PBEsol predicts that LaPdGeP (space group P4/nmm) has a density of states within about 0.4 eV of the Fermi level of 0.503 states/eV per atom.
r2SCAN gives a neutral Cu vacancy in PtPd6Cu (space group Fm-3m) (32-atom cell) a density of states within about 0.4 eV of the Fermi level of 1.322 states/eV per atom.
rMS-RPBEl predicts that Ti4CoRu5Ir2Al4 (space group I4mm) (distant pair) has a density of states within about 0.4 eV of the Fermi level of 0.251 states/eV per atom.
HSE06 predicts that In-site Al (Al_In) in SrMg5In2 (space group Immm) (site fraction 1/6) has a density of states within about 0.4 eV of the Fermi level of 0.328 states/eV per atom.
r2SCAN predicts that N-site C (C_N) (site 2 of 6) in HfZrTi4N6 (space group P3m1) (site fraction 1/24) has a density of states within about 0.4 eV of the Fermi level of 0.384 states/eV per atom.
HSE06 gives Mo3VS4Se4 (space group Imm2) a density of states within about 0.4 eV of the Fermi level of 0.217 states/eV per atom.
optB86b-vdW gives Ti substituting for Hf (site 3 of 4) in Hf7C2N5 (space group I4/mmm) (14.3% Ti) a density of states within about 0.4 eV of the Fermi level of 0.270 states/eV per atom.
optPBE-vdW predicts that neutral N at an interstitial site (N_i) in Ta5V5Si6 (space group Amm2) (32 atoms/cell) has a density of states within about 0.4 eV of the Fermi level of 0.641 states/eV per atom.
r2SCAN+SOC gives Li substituting for Pd (5-fold site) in LaPd2SbP (space group Cmme) (1 in 12) a density of states within about 0.4 eV of the Fermi level of 0.401 states/eV per atom.
HSE06 predicts that Ge-site Al (Al_Ge) in Cu2ZnGeS2Te2 (space group Fmm2) (site fraction 1/4) has a density of states within about 0.4 eV of the Fermi level of 0.125 states/eV per atom.
MS-B86bl predicts that a neutral Rh-on-Pt antisite in Mg5Rh2Pt (space group Pbam) (32-atom cell) has a density of states within about 0.4 eV of the Fermi level of 0.379 states/eV per atom.
r2SCAN+SOC predicts that a neutral Au vacancy (V_Au) (next to 5 In and 1 Sb) in Au4In3Sb (space group I4/mmm) (32 atoms/cell) (remark: doubtful) has a density of states within about 0.4 eV of the Fermi level of 0.340 states/eV per atom.